First-principles data

## PtAl2 (space group No. 225), diffusion of interstitial hydrogen, tunneling neglected
r2SCAN + harmonic transition-state theory results
remark: not checked against measurements; the saddle has a very soft mode, so its vibrations are rough
ratio of deuterium's diffusivity to hydrogen's (100 °C): 0.66
ratio of deuterium's diffusivity to hydrogen's (400 °C): 0.69
ratio of deuterium's diffusivity to hydrogen's (800 °C): 0.70

## TiAlN2 (space group No. 141), diffusion of interstitial hydrogen, without tunneling correction, no direction given
r2SCAN + harmonic transition-state theory results
remark: not checked against measurements; most of the impurity would be trapped at vacancies, so a measured diffusivity would be lower
ratio of deuterium's diffusivity to hydrogen's (100 °C): 0.46
ratio of deuterium's diffusivity to hydrogen's (400 °C): 0.60
ratio of deuterium's diffusivity to hydrogen's (800 °C): 0.66

## Ni (space group No. 225), diffusion of interstitial hydrogen, ferromagnetic phase, over-barrier hopping only
RPBE + harmonic transition-state theory results
remark: this method missed its lab check on activation energies
ratio of deuterium's diffusivity to hydrogen's (100 °C): 1.27
ratio of deuterium's diffusivity to hydrogen's (400 °C): 0.90
ratio of deuterium's diffusivity to hydrogen's (800 °C): 0.78

## Ni2Si (space group No. 62), diffusion of interstitial hydrogen, without tunneling correction, no direction given
r2SCAN + harmonic transition-state theory results
remark: not checked against measurements; reaching this path from the most stable site may cost more
ratio of deuterium's diffusivity to hydrogen's (100 °C): 0.95
ratio of deuterium's diffusivity to hydrogen's (400 °C): 0.81
ratio of deuterium's diffusivity to hydrogen's (800 °C): 0.75

## VN (space group No. 187), diffusion of interstitial hydrogen, without tunneling correction, no direction given
r2SCAN + harmonic transition-state theory results
remark: not checked against measurements
ratio of deuterium's diffusivity to hydrogen's (100 °C): 0.38
ratio of deuterium's diffusivity to hydrogen's (400 °C): 0.55
ratio of deuterium's diffusivity to hydrogen's (800 °C): 0.63

## TaC (space group No. 225), diffusion of interstitial hydrogen, tunneling neglected
r2SCAN + harmonic transition-state theory results
remark: not checked against measurements; most of the impurity would be trapped at vacancies, so a measured diffusivity would be lower
ratio of deuterium's diffusivity to hydrogen's (100 °C): 0.30
ratio of deuterium's diffusivity to hydrogen's (400 °C): 0.49
ratio of deuterium's diffusivity to hydrogen's (800 °C): 0.60

## NbAl3 (space group I4/mmm), H migration by the interstitial mechanism, no tunneling, direction unspecified
r2SCAN + harmonic transition-state theory results
remark: not checked against measurements
ratio of deuterium's diffusivity to hydrogen's (100 °C): 0.90
ratio of deuterium's diffusivity to hydrogen's (400 °C): 0.78
ratio of deuterium's diffusivity to hydrogen's (800 °C): 0.74